Simulation summary

We ran ωB97X-D3(BJ) on the vapor-phase conversion of RuHF4 and BH3 into RuH2F3 and BH2F by exchange of ligands (remark: a species has a lower, rearranged form; a species is a high-lying doublet, not what would really form) and found that its molar reaction entropy ΔrS at T = 298 K and p = 1 bar is 23.3 J/(mol K) and its ZPE correction to ΔH_rxn is 6.2 kJ mol⁻¹.